Ti3ZnN2 (P63/mmc) | r2SCAN | electron-phonon resistivity at 300 K: 51.1 μΩ-cm
TaNb₂MoP₄ (P3m1, #156) | PBEsol | electron-phonon resistivity at 300 K: 26.1 μΩ-cm
SrMgAg₂In₂ (P-3m1, #164) | r2SCAN | electron-phonon resistivity at 300 K: 16.6 μΩ-cm
NbNiCuAl (P-6m2, #187) | r2SCAN | electron-phonon resistivity at 300 K: 59.4 μΩ-cm
BeCu₂ (I4/mmm, #139) | PBEsol | electron-phonon resistivity at 300 K: 4.1 μΩ-cm
Ti₃IrPdIn₃ (P-6, #174) | r2SCAN | electron-phonon resistivity at 300 K: 135.3 μΩ-cm
LaPt₃Cu₂ (P6/mmm, #191) | r2SCAN (remark: doubtful) | electron-phonon resistivity at 300 K: 22.4 μΩ-cm
HfTi₂N (Cmmm, #65) | PBEsol | electron-phonon resistivity at 300 K: 18.0 μΩ-cm
Sc₄Al₂CN (P-3m1, #164) | PBEsol | electron-phonon resistivity at 300 K: 53.2 μΩ-cm
rock salt ZrN | r2SCAN | electron-phonon resistivity at 300 K: 14.4 μΩ-cm [measured: resistivity = 13.6 μΩ cm (rock-salt, bulk, approximate)]
CaPdGaGe (R3m, #160) | r2SCAN | electron-phonon resistivity at 300 K: 31.6 μΩ-cm
LaCu₄In (Cmmm, #65) | PBEsol | electron-phonon resistivity at 300 K: 21.4 μΩ-cm
TiNbWCu (Pmmm) | PBEsol | electron-phonon resistivity at 300 K: 20.2 μΩ-cm
W₃Ti (Ama2, #40), on the lattice of W3Mo | r2SCAN | electron-phonon resistivity at 300 K: 88.5 μΩ-cm
NbWSnP (Imm2, #44) | r2SCAN | electron-phonon resistivity at 300 K: 23.1 μΩ-cm
TaHfWMo (P4mm, #99), on the lattice of TaNbWMo | PBEsol | electron-phonon resistivity at 300 K: 11.0 μΩ-cm
BaZn₄GeSi₂ (P4/mmm, #123) | r2SCAN | electron-phonon resistivity at 300 K: 37.8 μΩ-cm
RuO₂ (P4₂/mnm, #136), +2.25% shear strain between [100] and [001] | r2SCAN | electron-phonon resistivity at 300 K: 32.5 μΩ-cm [measured: unstrained RuO2 (P42/mnm): resistivity = 50 μΩ cm (approximate value)]
TaZrC₂ (R3m, #160) | PBEsol | electron-phonon resistivity at 300 K: 53.6 μΩ-cm
Sr₄Ag (Pm-3m, #221) | r2SCAN | electron-phonon resistivity at 300 K: 20.7 μΩ-cm
AuPd3 (I4/mmm), on the lattice of AuCu3 | r2SCAN | electron-phonon resistivity at 300 K: 5.5 μΩ-cm
LaPtNiSn (R3m, #160) | r2SCAN | electron-phonon resistivity at 300 K: 24.4 μΩ-cm
WMo₃N₄ (P-3m1, #164) | PBEsol | electron-phonon resistivity at 300 K: 15.1 μΩ-cm
Sc₃CuAl₃Si₂ (P-62m, #189) | PBEsol | electron-phonon resistivity at 300 K: 30.9 μΩ-cm
VWRuC (P-6m2, #187) | PBEsol | electron-phonon resistivity at 300 K: 31.1 μΩ-cm
Heusler ScAg₂In | PBEsol | electron-phonon resistivity at 300 K: 19.4 μΩ-cm
Ta₃Rh₅ (Amm2, #38), on the lattice of Mo3Rh5 | PBEsol | electron-phonon resistivity at 300 K: 39.0 μΩ-cm
Mg₂ScZrAu₂Ag₂ (P-4m2, #115) | r2SCAN | electron-phonon resistivity at 300 K: 28.2 μΩ-cm
Cu6InSb (P-6m2) | PBEsol | electron-phonon resistivity at 300 K: 9.9 μΩ-cm
V₄GeSiN₂ (P-6m2, #187) | PBEsol | electron-phonon resistivity at 300 K: 38.7 μΩ-cm
RuIr₂ (I4/mmm, #139), on the lattice of RuPt2 | PBEsol | electron-phonon resistivity at 300 K: 8.3 μΩ-cm
TiTa₃Zr₂N₆ (R32, #155) | r2SCAN | electron-phonon resistivity at 300 K: 38.4 μΩ-cm